Formula	Symmetry	Case	Method	Remark	Result
W(110), with half a layer of O in threefold hollows (2×1)	-	reaction aniline → NHPh* + H* (by N-H scission, on the surface's metal atoms), 1.13 nm² cell	RPBE//r²SCAN+rVV10	not checked against measurements	reaction energy (from the separated reactants to the adsorbed products) 0.05 eV
hydrogen transfer from adsorbed HN(CH3)2 to the Si-terminated (10-11) surface of hexagonal MoSi2 to form adsorbed N(CH3)2	-	-	rev-vdW-DF2	this method missed its lab check	activation barrier from the adsorbed reactant 0.91 eV; energy of the transition state relative to the gas-phase reactant -0.37 eV
added Zn atom in a-Si3N4	-	net charge +2, Fermi energy at midgap, cell average over ground-state sites	DD-PBE0 on r²SCAN geometries	not checked against measurements; a learned potential made the glass; the guest binds to a flaw of the glass in some cells	solution energy (against a free Zn atom) -0.03 eV
cubic Y2O3	Ia-3	Ag on Y's site, on the 8a site with 6 O neighbours at a mean 2.28 Å	DD-RSH-CAM	less sure for a partly filled d or f shell; a charge may not be stable; the host's gap may be too wide	transition level above valence band (+2/+1) 1.78 eV; transition level below conduction band (+2/+1) 5.30 eV; transition level above valence band (+1/0) 1.91 eV; transition level below conduction band (+1/0) 5.18 eV
the gas-phase dissociative ionization e⁻ + CMe4 → CH2tBu⁺ (rearranged) + H + 2 e⁻	-	parent molecule: neopentane	r²SCAN-D4//ωB97X-D3(BJ)	-	thermochemical threshold energy at 0 K 10.59 eV
TiSi(210) surface reaction C2H6* → C2H5* + H* (Si-terminated slab, cell edges b < c < a)	-	-	rev-vdW-DF2	this method missed its lab check	activation barrier from the adsorbed reactant 1.09 eV; energy of the transition state relative to the gas-phase reactant 0.73 eV
gas-phase ion-pair process e⁻ + MgBr(OH) → MgBr⁺ + OH⁻ + e⁻	-	-	ωB97M-V//ωB97X-D3(BJ)	not checked against measurements	thermochemical threshold energy at 0 K 10.47 eV
bare amorphous InGaZnO4	-	F atom (in a molecule with no bond to the surface; bonded to C; one of 3 alike) of intact adsorbed CHF3, coverage 0.86 per nm²	PBEsol ΔSCF on r²SCAN+rVV10 geometries	its lab check passed, but had no case like this; one small patch, and a learned potential made the glass	core-level F 1s binding energy (from the vacuum level of the adsorbate-free surface, calibrated to one measured line) 694.04 eV